Calculated properties

| compound | space group | case | theory | result |
|---|---|---|---|---|
| Pd₃Pt₃Sn₂(0001) surface | P6₃/mmc | slab: large | the study of adsorption in BEEF-vdW (on RPBE's structures) | BEEF-vdW error estimate for E_ads(H) 0.13 eV; BEEF-vdW ensemble spread in ΔE_ads(CO) 0.27 eV; BEEF-vdW error estimate for the adsorption energy of H relative to that of CO 0.17 eV |
| Hf2Zr3Ru4Pt2 | I4/mmm | (001) surface, slab: large | the study of adsorption in BEEF-vdW (on RPBE's structures) | BEEF-vdW error estimate for E_ads(H) 0.10 eV; BEEF-vdW ensemble spread in ΔE_ads(OH) 0.11 eV; BEEF-vdW error estimate for the adsorption energy of H relative to that of OH 0.09 eV |
| Cu₃SbTe₄(111) surface | P4̄3m | slab: large | the study of adsorption in BEEF-vdW (on RPBE's structures) | BEEF-vdW error estimate for E_ads(H) 0.08 eV; BEEF-vdW ensemble spread in ΔE_ads(CO) 0.12 eV; BEEF-vdW error estimate for the adsorption energy of H relative to that of CO 0.13 eV |
| molybdenum mononitride(101̄0) surface | P6₃/mmc | - | the study of adsorption in BEEF-vdW (on RPBE's structures) | BEEF-vdW error estimate for E_ads(H) 0.11 eV; BEEF-vdW error estimate for E_ads(N) 0.16 eV; BEEF-vdW error estimate for the adsorption energy of hydrogen relative to that of nitrogen 0.20 eV |
| SrYRh₂(001) surface | Pmmn | slab: large | the study of adsorption in BEEF-vdW (on RPBE's structures) | BEEF-vdW error estimate for E_ads(H) 0.10 eV; BEEF-vdW ensemble spread in ΔE_ads(CH₃) 0.18 eV; BEEF-vdW error estimate for the adsorption energy of H relative to that of CH₃ 0.09 eV |
| LiFeVO₄(010) surface | Pnma | - | the study of adsorption in BEEF-vdW (on RPBE's structures) | BEEF-vdW error estimate for E_ads(H) 0.12 eV |
| rhombohedral Mn₅Al₈(101̄1) surface | - | - | the study of adsorption in BEEF-vdW (on RPBE's structures) | BEEF-vdW error estimate for E_ads(H) 0.11 eV; BEEF-vdW error estimate for E_ads(S) 0.20 eV; BEEF-vdW error estimate for the adsorption energy of hydrogen relative to that of sulfur 0.18 eV |
| ScTa₂C₃(010) surface | Immm | slab: large | the study of adsorption in BEEF-vdW (on RPBE's structures) | BEEF-vdW error estimate for E_ads(H) 0.08 eV |